Simulation summary

loss of H⁺ from [Sn(C₂H₄NO₂)(H₂O)₂]⁺ to give [Sn(C₂H₄NO₂)(OH)(H₂O)] in water, ligand, in any protonation state: glycinate by DLPNO-CCSD(T)/CBS//B3LYP-D4 plus ωB97M-V/SMD solvation with no outer waters and a literature proton hydration energy (remark: the same calculation in ωB97M-V/SMD missed its lab check; the method's mean absolute error on like measurements is 4.4 log units) -> pKa value at 25 °C 2.5
adsorbed AlH₃ → adsorbed AlH₂ + adsorbed H on θ-CuAl₂(101) with Al/Cu termination by harmonic transition-state theory on RPBE//rev-vdW-DF2 -> base-10 logarithm of the forward reaction rate constant in s⁻¹ at 200 °C 10.8, base-10 logarithm of the forward reaction rate constant in s⁻¹ at 300 °C 11.2, base-10 logarithm of the forward reaction rate constant in s⁻¹ at 400 °C 11.4, log10 of the reverse rate constant in s⁻¹ at 300 °C, per site at unit coverages 9.5, log10 of the reactive sticking coefficient at 300 °C 0.0
bilayer of α-In₂Se₃-type In₂S₃, upper layer fourfold side up and lower layer fourfold side down, sliding from AbBcA BaCcB to AbBcA CbAaC stacking, at +4% biaxial strain, sites lettered from the bottom, anions in capitals by r²SCAN+rVV10 (remark: not checked against measurements) -> a (fixed at the monolayer value for the given strain) 4.022 Å, unsigned potential step across a free-standing α-In₂Se₃-type In₂S₃ layer on this lattice 1.552 V, change in the electrostatic potential discontinuity, top-side minus bottom-side vacuum 53.8 mV, switchable 2D polarization (half the absolute change in out-of-plane dipole moment per unit area) 0.238 pC/m, interlayer binding energy per unit area 16.58 meV Å⁻², theoretical shear strength for interlayer slip 463 MPa
baddeleyite-type HfO₂, hafnium-site vacancy next to an oxygen-site vacancy (VHf–VO), on the O site with 3 Hf neighbours at a mean 2.08 Å, net spin 0 μB at charge -2 and 1 μB at charge -3, in a metastable form at charge -3 by HISS + one-dimensional multiphonon theory with HSE06 coupling (remark: such values missed their lab check badly, and real capture can be far faster) -> electron trapping cross-section at 300 K, direct multiphonon mechanism, trap charge -2 before capture 5.9e-21 cm²